We ran PBE on TiMoS3Se [P3m1] (-0.5% axial strain in the [11-20] direction) (remark: doubtful) and found that its DOS within ~0.2 eV of E_F is 0.189 states/eV per atom.
We ran r2SCAN on theta-Ni2Si [P6_3/mmc] and found that its DOS within ~0.2 eV of E_F is 0.535 states/eV per atom.
When CuSO4 [F-43m] (1.5 GPa) is calculated with r2SCAN, the DOS within ~0.2 eV of E_F is 0.831 states/eV per atom, the spin polarization near E_F is -100 % and the largest local magnetic moment (spin contribution) is 0.676 μB. Experimentally, CuSO4 (Pnma) at ambient pressure has an ordered moment of 0.83 μB (for Cu, 4.2 K).
When RhCu5Al2 [R-3m] is calculated with revTPSS, the DOS within ~0.2 eV of E_F is 0.308 states/eV per atom.
When Ba2SnRuO6 [Fm-3m] is calculated with LDA (VWN), the DOS within ~0.2 eV of E_F is 0.460 states/eV per atom, the spin polarization near E_F is -84.44 % and the largest local magnetic moment (spin contribution) is 1.234 μB.
We ran PBE on Pd3Ru2PtSi3 [Amm2] and found that its DOS within ~0.2 eV of E_F is 0.572 states/eV per atom.
We ran PBEsol on NbCrCN [P3m1] (with the lattice vectors of NbMoCN) (remark: doubtful) and found that its DOS within ~0.2 eV of E_F is 0.525 states/eV per atom and its mean Fermi velocity ⟨v_F⟩ is 2.236 10⁵ m/s.
We ran LDA on NiSiF6 [P4/mmm] and found that its DOS within ~0.2 eV of E_F is 0.361 states/eV per atom, its spin polarization near E_F is -73.01 % and its largest local magnetic moment (spin contribution) is 1.030 μB.
We ran RPBE on ScVC2 [R-3m] (biaxially strained by -2.4% in the (10-10) plane) and found that its DOS within ~0.2 eV of E_F is 0.209 states/eV per atom and its mean Fermi velocity ⟨v_F⟩ is 4.283 10⁵ m/s.
When PbGe [F-43m] (with the lattice vectors of SnGe) is calculated with AM05, the DOS within ~0.2 eV of E_F is 0.127 states/eV per atom.
We ran GFN1-xTB (tight binding) on SnGe7Si2 [R3m] (-2% biaxial strain in the (0001) plane) and found that its DOS within ~0.2 eV of E_F is 0.081 states/eV per atom.
We ran PBE on TiHf2NbSi4 [Pmmm] and found that its DOS within ~0.2 eV of E_F is 0.541 states/eV per atom.
We ran LDA on InGaNAs [R3m] (biaxially strained by -1% in the (11-20) plane) and found that its DOS within ~0.2 eV of E_F is 0.288 states/eV per atom, its ΔE vs. the undeformed cell is 1.906 meV/atom and its mean biaxial stress (tension positive) is -1.561 GPa.
When C15 ZrW2 (biaxially strained by +0.75% in the (001) plane) is calculated with r2SCAN, the DOS within ~0.2 eV of E_F is 0.424 states/eV per atom, the ΔE vs. the undeformed cell is 1.991 meV/atom and the mean biaxial stress (tension positive) is 2.321 GPa.
When Li2LaAl [Fm-3m] is calculated with RPBE+D3, the DOS within ~0.2 eV of E_F is 0.328 states/eV per atom, the G_H is 24.37 GPa, the VRH-averaged elastic modulus E is 59.78 GPa, the elastic stiffness coefficient c11 is 64.13 GPa, the elastic stiffness coefficient c12 is 22.59 GPa and the elastic stiffness coefficient c44 is 27.12 GPa.
We ran PBEsol on Ru3Ni [Pmmm] (biaxially strained by +2% in the (001) plane) and found that its DOS within ~0.2 eV of E_F is 1.220 states/eV per atom, its mean Fermi velocity ⟨v_F⟩ is 3.751 10⁵ m/s, its ΔE vs. the undeformed cell is 18.14 meV/atom and its mean biaxial stress (tension positive) is 11.51 GPa.